First-principles data

low-density a-InGaZnO4 model with ρ = 5.53 g·cm⁻³, Ga atom (bonded to 4 O; 3.68 Å from the defect) at an O vacancy holding two H (charge 0; as two H on metals; the missing O was bonded to 2 In, 1 Ga and 1 Zn; nearest metals Ga at 1.7 Å, Zn at 2.1 Å, In at 2.5 Å, In at 2.8 Å and Ga at 2.9 Å)
functional: HSE06 on r²SCAN geometries
remark: such values missed their lab check; a learned potential made the glass
⁷¹Ga C_Q: -8.1 MHz